Simulation summary

According to r2SCAN+DMFT at 600 K with no U on the anions and a fixed double counting, paramagnetic, from the conductivity under 0.5 eV, LiMn₃AsTe₃ (#160) (double counting: fixed, bands: r2scan, kelvin: 600, wavelength: 5000) has a ħω_p (DMFT, σ(ω) integrated from 0 to 0.5 eV) of 2.09 eV.
At the HSE level, B₂AsP (#160) shows a calculated smallest direct gap of 3.76 eV.
According to r2SCAN+rVV10, SnGeTe₂ (#186) has a bulk modulus B of 30 GPa.
At the G0W0@r2SCAN (with r2SCAN's spin-orbit coupling added) level, TlTaW₂Se₆ (#189) shows a calculated smallest direct gap from G0W0 with spin-orbit coupling of 1.25 eV and a calculated difference between the direct and fundamental band gaps (G0W0+SOC) of 0.30 eV.
When SrF2 (Fm-3m) is measured, the density is 4.24 g/cm³ (293 K). According to r2SCAN0, cubic SrF₂ (#225) has a calculated smallest direct gap of 10.31 eV and a density ρ of 4.35 g/cm³.
At the HSE06, on the structure from r2SCAN level, CaTa₂O₆ (#147) shows an electronic contribution to the relative permittivity at the HSE06 level of 3.74.
According to r²SCAN, La3AlO (Pm-3m) has an E_f of -1.46 eV/atom.
According to r²SCAN, LiTiNbPd (#129) has an atomic volume of 16.1 Å³ per atom.
According to AMSET without the carriers' screening of phonons (r2SCAN's bands fitted to HSE06's, with spin-orbit coupling), PbSn₂GeTe₄ (#8) (temperature: 600, bands: hse06, carriers: electrons, doping: 19) has an AMSET thermopower at n = 10¹⁹ cm⁻³ and T = 600 K of -272 μV K⁻¹, a maximum n-type power factor at 600 K (AMSET) of 32.2 μW/(cm K²), a maximum n-type power factor along the best axis at 600 K (AMSET) of 36.3 μW/(cm K²), a best-to-worst-axis S²σ ratio at 600 K from AMSET, at the electron concentration that maximizes the best-axis S²σ of 1.2 and a peak dimensionless figure of merit for electron carriers at 600 K with an assumed phonon thermal conductivity κph of 1.07.
According to phonons at Γ and the response to a field (r2SCAN+rVV10), Sn₂Se₃ (#62) (temperature: 600, bands: hse06, carriers: electrons, doping: 19) has an ε_static as supplied to AMSET of 21.9 and an effective energy of the polar optical phonons of 18 meV.
According to r²SCAN, SrTmInO₄ (#26) (remark: 4f moments left out) has a magnetic moment per atom of 0.00 μ_B/atom.
According to anisotropic Eliashberg theory in PBEsol, with spin-orbit coupling, TiTa₃ (#160) has a Tc within anisotropic Migdal-Eliashberg theory (SOC included) of 9.8 K.
According to Boltzmann equation in r2SCAN, stannite Ag₂ZnSiSe₄ (temperature: 300) has an average lattice thermal conductivity at room temperature from the Boltzmann transport equation with r2SCAN of 0.83 W/(m·K), a κ_lat along the lowest-conductivity axis (T = 300 K, BTE, r²SCAN) of 0.61 W/(m·K), a max-to-min anisotropy ratio of the phonon thermal conductivity at room temperature from r²SCAN BTE calculations of 1.53, a mean relative spectral width of the phonon modes at room temperature from Boltzmann transport theory at the r²SCAN level of 6.25 % and a wave-like tunneling fraction of the lattice thermal conductivity at room temperature from the Boltzmann transport equation with r2SCAN of 19.92 %.
According to r²SCAN, ZnSc₈Hf₆N₁₅ (#160) has an atomic volume of 11.5 Å³ per atom.
According to r2SCAN+rVV10, the (011) surface of Tl2PdAs4Se8 (P-1) has a surface formation energy of 0.20 J/m2.
According to GGA-PBEsol, Y₂InZrN₂ (#194) has a magnetic moment per atom of 0.00 μ_B/atom.
At the r²SCAN level, a (101) slab of Ta₃W₄B₂ (#65) shows a surface formation energy of 3.39 J/m2.
At the harmonic phonons in HSE06 (as a correction to r2SCAN's) level, MgPt₃O₆ (#65) (element: Mg) shows an rms vibrational amplitude of magnesium along a single axis at 0 K with the HSE06 hybrid functional of 0.0576 Å and an rms vibrational amplitude of magnesium along a single axis at 298 K with the HSE06 hybrid functional of 0.091 Å.
According to r²SCAN, a (0001) slab of TmBiO₃ (#148) (remark: 4f levels left out) has an E_vac − E_VBM of 4.09 eV.
At the r²SCAN level, a (10-12) slab of Sc₂Hf₃Si₃C (#193) shows a workfunction of 3.97 eV.
According to r²SCAN, Fe5CoB2 (Pmmm) has a density ρ of 7.52 g/cm³, a signed distance to the hull of all other phases (positive above) of 28 meV atom⁻¹, a cohesive energy per atom of 5.26 eV/atom and a DOS at EF of 0.30 per eV per atom.
According to AMSET without the carriers' screening of phonons (r2SCAN's bands fitted to HSE06's, with spin-orbit coupling), tetragonal TlInSe₂ (#140) (temperature: 600, bands: hse06, carriers: electrons, doping: 19) has an AMSET thermopower at n = 10¹⁹ cm⁻³ and T = 600 K of -302 μV K⁻¹, a maximum n-type power factor at 600 K (AMSET) of 5.1 μW/(cm K²), a maximum n-type power factor along the best axis at 600 K (AMSET) of 9.0 μW/(cm K²), a best-to-worst-axis S²σ ratio at 600 K from AMSET, at the electron concentration that maximizes the best-axis S²σ of 2.8 and a peak dimensionless figure of merit for electron carriers at 600 K with an assumed phonon thermal conductivity κph of 0.20.
According to r2SCAN with independent particles and HSE06's gap, where absorption reaches 1 per μm, Ba₄BiZr₂SbO₁₂ (#146) (remark: by direct transitions alone, 0.06 eV above the indirect gap) has a threshold energy hν for an absorption coefficient of 1 per micron of 4.24 eV.
According to r²SCAN, a (01-12) slab of Zn₃V₂O₈ (#166) has a surface formation energy of 0.85 J/m2.
According to GGA-PBEsol, CdIn (#221) has a magnetic moment per atom of 0.00 μ_B/atom.
At the r²SCAN level, KU₂S₆ (#155) shows an E_f of -1.37 eV/atom.
At the rev-vdW-DF2 level, Ca11Bi2O11 (Pmna) shows an atomic volume of 15.7 Å³ per atom.
At the HSE level, Cd4SeS3 (P-43m) shows a magnetic moment per atom of 0.00 μ_B/atom.
According to HSE, AgCdGaTe₃ (#8) has a calculated band gap of 0.75 eV.
According to r²SCAN, Ge₃SiS₈ (#5) has an electronic contribution to the dielectric constant from r2SCAN of 4.92.
At the r2SCAN, at 300 K with vibrations level, LiN3 (C2/m) shows a V(300 K) from r2SCAN with phonon contributions of 11.27 Å³ per atom.
According to r2SCAN+U, a (110) slab of Bi₂Mn₂O₇ (#227) has a surface formation energy of 0.80 J/m2.